DFT results

compound	space group	system	functional	remark	result
silver metaborate	No. 12	-	hybrid DFT (HSE06)	-	E_f -1.57 eV per atom
Se3SnTeZr	No. 156	-	rVV10	-	elastic constant C33 37.19 GPa; elastic constant C44 5.27 GPa; ν (Hill average) 0.318
sphalerite (zinc sulfide)	-	uniaxial strain ε = -2% along [001]	Stillinger-Weber (force field)	-	energy difference ΔE with respect to the unstrained lattice 1.335 meV atom⁻¹; uniaxial stress (+ tensile, − compressive) -1.083 GPa
Ba2Mg2SeS3	Pmm2	+1% uniaxial strain along [001]	DFT (r2SCAN)	-	static k value 13.1
MgVO3	Cmcm	+1.6% biaxial strain in the (100) plane	HISS	-	lowest zone-centre optic mode frequency (negative when imaginary) 114.8 cm⁻¹
PdTa2	No. 69	-	DFT-PBEsol	-	average volume per atom 16.4 Å³/atom
Pt5W	No. 189	-	SevenNet-0 (machine-learned potential)	-	E_f -0.24 eV per atom
lead tetrachloride	No. 121	at 4.5 gigapascals	HSE06+D3	-	calculated direct gap Eg,dir 2.718 eV
Cu3In2O6Y	No. 12	-	DFT-PBEsol	-	isotropic shear modulus μ (Hill approximation) 33.69 GPa; E_Hill 93.01 GPa; highest Gamma-point phonon wavenumber of the calculated cell 658.6 cm⁻¹; energy relative to the composition-weighted average of YCuO2 and InCuO2 in their R-3m forms 22.74 meV atom⁻¹; ν (Hill average) 0.380; longitudinal acoustic velocity (polycrystalline average) 5.429 km/s
As2F2O6Ti	No. 147	-	MS1	doubtful	hole eff. mass (directional harmonic avg.) 4.075 m_e
AgF8Sr2Y	No. 139	-	r2SCAN+D3(BJ)-ATM	doubtful	hole eff. mass (directional harmonic avg.) 7.412 m_e
BaGe2NiSn	No. 107	-	DFT-PBEsol	-	bulk modulus 75 GPa